First-principles data

[r2SCAN meta-GGA] V_O in Pt(111)/a-ZrO2/Pt(111), 3.9 Å from the electrode's outer plane at interface 1, in the amorphous ZrO2, at a site bonded to 3 Zr, 9.9×10¹³ per cm² (remark: one site in one model; includes another atom's leaving its site; includes a wider rearrangement of the stack; not checked against measurements): formation energy at the electrode's Fermi level (against O2 molecules) = 2.31 eV, scavenging energy to move this site's O into the electrode (negative if favourable) (between the electrode's inner atoms) = 3.21 eV, energy to move this site's O to the nearer interface (negative if favourable) = 0.79 eV
[RPBE//rev-vdW-DF2] reaction HMe-amd* → Me-amd* + H* on Si-terminated NiSi2(111), HMe-amd: N,N'-dimethylacetamidine, Me-amd: N,N'-dimethylacetamidinate (remark: not checked against measurements): reaction energy (each species adsorbed separately) = -0.21 eV
[HSE06-D3(BJ)//r²SCAN+rVV10] bare monoclinic HfO2(-111), reaction Hf* + 4 Hacac(g) → Hf vacancy holding 4 H + Hf(acac)4(g) at a top Hf atom (originally bonded to 6 O), 1.31 nm² cell (remark: r2SCAN+rVV10 missed its lab check on which materials etch): overall reaction energy per atom removed = -2.04 eV
[RPBE//rev-vdW-DF2] the reaction SiN(CH3)2* → N(CH3)2* + Si* on Si-terminated Mo5Si3(110) (remark: not checked against measurements): reaction energy (each species adsorbed separately) = 0.41 eV
[r2SCAN meta-GGA] an O vacancy near the interface of amorphous HfO2 on amorphous In3GaZn2O8, 2.8 Å into the amorphous In3GaZn2O8 from interface 2, total charge +1, reaction: H in the O vacancy → the vacancy + H on a nearby anion (remark: one path at one site in one model; the reactants have a lower arrangement; the products have a lower arrangement; not checked against measurements): reaction energy (final less initial state) = 0.31 eV
[transition-state theory on optB88-vdW//r²SCAN+rVV10] amorphous SiO2 surface with an OH density of 4.1 nm⁻², reaction O-H* + Hf(NEtMe)4 → O-Hf(NEtMe)3* + HNEtMe (Hf(NEtMe)4 = tetrakis(ethylmethylamido)hafnium) at a full inhibitor layer of (dimethylamino)trimethylsilane (bound by SiMe3(NMe2) + H* → SiC3H9* + C2H7N; 2.8 per nm²), 1.45 nm² cell, gas at 10 Pa (remark: not checked against measurements; an unconfirmed saddle; one patch of a glass that a learned potential made; the slab has a lower form; with estimated vibrations): Arrhenius activation energy of the reaction from the adsorbed state (250 °C) = 1.86 eV, log10 of the rate constant of the reaction from the adsorbed state in s⁻¹ (250 °C) = -9.2, log10 of the reverse rate constant in s⁻¹ (250 °C) = 8.0, log10 of the reaction probability per collision (250 °C) = -20.4
[B2GP-PLYP-D3(BJ)//ωB97X-D3(BJ)] the gas-phase ion-pair formation e⁻ + acac → CH3CCHC(O)CH3⁺ + O⁻ + e⁻, parent molecule: the neutral radical of the acetylacetonato ligand (remark: not checked against measurements): thermochemical threshold energy at 0 K = 11.40 eV
[LAK on r²SCAN geometries] amorphous Ga-Zn-O with Ga:Zn = 5:1, O atom (bonded to 2 Ga and 1 Zn at 1.84 to 2.09 Å), defect-free, quenched sample 1 (remark: such values missed their lab check; a learned potential made the glass): quadrupole coupling C_Q of ¹⁷O = 5.23 MHz
[DFT-LDA] anatase TiO2 co-doped with 1 Mg and 1 W on Ti sites per 8 formula units, lowest arrangement found, stress-free (remark: the same calculation in r2SCAN+rVV10 missed its lab check; these methods wrongly put other TiO2 phases below rutile): energy relative to the rutile phase = -41.4 meV per formula unit
[r²SCAN+rVV10] AlMe2Cl adsorbed on amorphous Ta2O5 with 4.7 OH per nm², coverage 0.79 per nm², intact (remark: one small patch, and a learned potential made the glass; the surface is metastable, as it has a lower form): net Bader charge on the adsorbate = 0.09 e, vacuum level shift on adsorption = 0.57 eV
[PBEsol (partly with r²SCAN force constants) + T-matrix] B3 aluminium arsenide, boron replacing aluminum, neutral (remark: not checked against measurements): resonant phonon-scattering frequency = 4.1 THz
[PBE0-D3(BJ)//ωB97X-D3(BJ)] gas-phase dissociation GaH2(SiMe3) → GaH(SiMe3) + H (remark: not checked against measurements): bond dissociation energy at 0 K = 3.15 eV
[r2SCAN meta-GGA] Cl-decorated Σ9 [1-10] (221) symmetrical tilt GB in CsCl-type RuAl (Cl on Ru sites), 3.75 solute atoms per nm² (remark: the solute changed the boundary's structure): shortest Cl-Al distance = 2.45 Å, shortest Cl-Ru distance = 2.47 Å, Bader charge of the Cl solute = -0.84 e, expansion normal to the boundary, relative to the clean one = 0.33 Å
[optB88-vdW//rev-vdW-DF2] atomic C adlayer on Si-terminated TiSi(210) (b < c < a), 0.97 nm² cell (remark: not checked against measurements; the surface itself rearranges; at best metastable in rev-vdW-DF2): mean formation energy per adsorbate (10.3 per nm², against CH4(g) and H2(g)) = 2.13 eV
[HSE06 hybrid DFT] rutile MgF2 in P42/mnm, N on F's site: zero phonon line (hole capture at charge -1) = 6.20 eV, relaxation energy (hole capture at charge -1) = 1.72 eV, mean phonon energy (hole capture at charge -1) = 61 meV, lower bound on the Huang Rhys factor (hole capture at charge -1) = 28.0, classical barrier to nonradiative capture (hole capture at charge -1) = 2.93 eV, emission peak if radiative (hole capture at charge -1) = 4.49 eV
[ωB97M-V//ωB97X-D3(BJ)] gaseous BCl3(NHMe2), name: trichloro(dimethylamine)boron: change in the cation's energy on relaxing from the neutral's geometry (the cation is in loosely held pieces) = -0.87 eV
[rev-vdW-DF2//PBE0-D3(BJ)] gas-phase reaction SiCl3N(CH3)2 → CH3NCH2 + SiHCl3 (remark: the same calculation in ωB97M-V missed its lab check on main-group barriers): activation enthalpy at 298 K (one step) = 282.1 kJ/mol
[a mean-field microkinetic model on optB88-vdW//rev-vdW-DF2 (worse than guessing on published processes)] iridium thermal ALD on the Ir(111) surface by alternating IrCl(CO)3 and (CH3)3CNH2 pulses, doses: 10 Pa for 2 s then 100 Pa for 10 s, with 5 s purges (remark: this model missed its lab check; the model has no sink for the precursor's carbon, so any that stays limits growth; unlimited, CVD-like growth from an endless supply of gas, with solid C favoured): net Ir growth per cycle (300 °C) = 6.2 atoms/nm², net Ir growth per cycle (400 °C) = 1100 atoms/nm²
[ωB97M-V//PBE0-D3(BJ)] gas-phase reaction Zr(NEtMe)4 + H2S → Zr(NEtMe)3(SH) + HNEtMe (remark: not checked against measurements): reaction enthalpy at 298 K = -48.5 kJ/mol, Gibbs energy of reaction at 298 K and 1 bar = -56 kJ/mol, Gibbs energy of reaction at 500 K and 1 bar = -64 kJ/mol, Gibbs energy of reaction at 700 K and 1 bar = -72 kJ/mol
[binary-encounter-Bethe (BEB) theory on Hartree-Fock orbitals with an ωB97M-V threshold] gaseous PO(OH)2, name: dihydroxooxophosphorus (remark: not checked against measurements): total electron-impact ionization cross section at 70 eV = 6.94 Å², total electron-impact ionization cross section at 100 eV = 7.15 Å², total electron-impact ionization cross section at 200 eV = 6.16 Å², total electron-impact ionization cross section at 500 eV = 3.85 Å², total electron-impact ionization cross section at 1000 eV = 2.39 Å²
[PBEsol + Boltzmann transport] Al-terminated D022 Al3V(001) with a flat, clean surface, primitive surface cell (remark: the same calculation in r2SCAN missed its lab check on pure metals): diffuseness 1 - p of electron scattering (share of drift momentum lost, 0 if specular) = 0.022, added resistivity times thickness per surface of a thick film = 2.98 μΩ cm nm, diffuseness 1 - p of electron scattering (share of drift momentum lost, 0 if specular) (before relaxation) = 0.026, added resistivity times thickness per surface of a thick film (if it were fully diffuse) = 137.67 μΩ cm nm
[DFT (PBEsol)] polar o-ZrO2 co-doped on the cation sublattice with Lu (12.5%) and Nb (12.5%), stress-free, one quasi-random Zr24Lu4Nb4O64 cell (remark: not checked against measurements): Hill bulk modulus = 191 GPa, Hill shear modulus = 98 GPa
[DFT (PBEsol)] t-phase ZrO2 (space group P42/nmc) with 6.25 cation% Al and 6.25 cation% Ta, clamped to the polar phase's (001) plane at -2% biaxial strain, in its own lowest orientation, one quasi-random Zr28Al2Ta2O64 cell (remark: the same calculation in r2SCAN+rVV10 missed its lab check; the tetragonal cell is distorted, and is tetragonal only on average): mean static permittivity (at fixed strain) = 38.2, static permittivity normal to the film (at fixed strain, with its fourfold axis in the film's plane) = 51.7, lowest principal static permittivity (at fixed strain) = 20.1, middle principal static permittivity (at fixed strain) = 42.3, highest principal static permittivity (at fixed strain) = 52.3
[r²SCAN with HSE06 band edges] rutile tin(IV) oxide in P42/mnm, phosphorus replacing tin, in the growth that favours it most, with chemical potentials relative to the elements of -1.86 eV for P and -0.3 eV for Sn (remark: not checked against measurements): formation energy with Fermi level at valence band top (charge +1) = 0.40 eV, formation energy with Fermi level in mid gap = 1.83 eV
[transition-state theory on rev-vdW-DF2//r²SCAN+rVV10] amorphous TiO2 surface with an OH density of 4.1 nm⁻², reaction O-H* + Hf(NMe2)4 → O-Hf(NMe2)3* + HNMe2 (Hf(NMe2)4 = tetrakis(dimethylamido)hafnium) at a full inhibitor layer of acetylacetone (enol) (bound by Hacac + OH* → C5H7O2* + H2O; 2.0 per nm²), 1.46 nm² cell, gas at 10 Pa (remark: not checked against measurements; one patch of a glass that a learned potential made; with estimated vibrations): log10 of the net rate per site in s⁻¹, ignoring competing reactions (150 °C) = -5.4, log10 of the net rate per site in s⁻¹, ignoring competing reactions (250 °C) = -5.7, log10 of the net rate per site in s⁻¹, ignoring competing reactions (350 °C) = -5.9
[r²SCAN + SOC + Boltzmann transport with a constant mean free path] ditantalum boride in I4/mcm, r2SCAN structure (remark: not checked against measurements; the lattice has imaginary phonons at 295 K in one or more functionals): transverse orbital magnetoresistance Δρ/ρ (averaged over three axes, with field times mean free path at 100 T nm) = 0.85 %, transverse orbital magnetoresistance Δρ/ρ (averaged over three axes, with field times mean free path at 1000 T nm) = 26 %, longitudinal orbital magnetoresistance Δρ/ρ (averaged over three axes, with field times mean free path at 100 T nm) = 0.60 %, longitudinal orbital magnetoresistance Δρ/ρ (averaged over three axes, with field times mean free path at 1000 T nm) = 21 %
[r²SCAN on r²SCAN+rVV10 geometries] bare α-Al2O3(0001), O atom (bonded to H and C) of intact adsorbed EtCOOH, coverage 0.73 per nm² (remark: at best metastable, as a reacted form is lower; less sure, as electrons probably drifted into a level that the hole pulls down): Bader charge of O (with the core hole, counting its charge) = -0.73 e, adsorbate's gain of Bader electrons with the core hole (which overstates the charge transfer) = 0.19
[HSE06 ΔSCF on r²SCAN geometries] rhombohedral LaAlO3 in R-3c, Si on Al's site, charge +1, atom: Al with 6 O at 1.89 to 2.00 Å, 3.8 Å from the defect (remark: such values missed their lab check, which had only other elements): core-level Al 2p binding-energy shift (relative to the perfect crystal) = 0.26 eV
[HSE06 on r²SCAN geometries] amorphous In-Zn-O with In:Zn = 1:2, O atom (bonded to 2 In and 2 Zn; 2.85 Å from the defect) (the lower in coupling of 2 such) at an O vacancy holding two H (charge 0; as two H on metals; the missing O was bonded to 4 In; nearest metals In at 2.3 Å, In at 2.6 Å, In at 2.6 Å, In at 2.8 Å and Zn at 3.0 Å) (remark: such values missed their lab check; a learned potential made the glass): quadrupole coupling C_Q of ¹⁷O = 2.38 MHz
[scalar-relativistic LDA] an isolated pair of neutral P and Ir atoms, lowest electronic state found, relative to the separate atoms (remark: not checked against measurements; lacks spin-orbit coupling, which matters here): interaction energy (0.9 Å apart) = 193.6 eV, interaction energy (1 Å apart) = 117.6 eV, interaction energy (1.1 Å apart) = 70.65 eV, interaction energy (1.2 Å apart) = 40.92 eV, interaction energy (1.3 Å apart) = 22.13 eV, interaction energy (1.4 Å apart) = 10.26 eV
[RPBE//r²SCAN+rVV10] H-Si(111) surface with each top Si atom singly terminated, etch step (*Si)GeH2(OH) + H2O(g) → *SiH + GeH2(OH)2(g) (H2O breaking the last Ge-Si back bond), 1.15 nm² cell (remark: r2SCAN+rVV10 missed its lab check on barriers; the reference surface relaxed to a lower form): activation barrier (from the adsorbed state) = 1.73 eV, transition-state energy (relative to the separated reactants) = 1.61 eV, reverse barrier (from the adsorbed products) = 1.63 eV
[r²SCAN on HSE06 geometries] indium gallium zinc oxide in P2/m, hafnium replacing indium adjacent to an oxygen self-interstitial, Ga and Zn ordered in rows, charge +2, spin 1/2, on the In site with 6 O at a mean 2.19 Å, about Cs symmetry, nucleus: O with 1 O at 1.32 Å, 1 Ga at 2.22 Å and 1 Hf at 2.30 Å, part of the defect and with the most spin (remark: the sign means little, as η is near 1): quadrupole coupling eQVzz/h of ¹⁷O = 12.7 MHz